## Si(001)-2×1 with all other surface sites capped by H, band of the symmetric Ge-H stretch of GeH3 bonded to Ge (2 modes per cell) at the reacting site after the step Ge2H6(g) → GeH3* + GeH3* (at neighbouring atoms of two dimers in one row (bare Ge and bare Ge)), 2.4 nm² supercell
DFT (PBEsol) results
remark: not checked against measurements; the product may have lower forms; rough, from few k-points
infrared intensity (per cell, summed over both in-plane directions): 87 km/mol

## monoclinic HfO2 (#14), Al_Hf–N_O pair, C1-symmetric defect at the 3-fold O site, q = +2
HSE06 at r2SCAN's lattice results
mean distance from N to 2 O neighbours (for the defect's N): 1.423 Å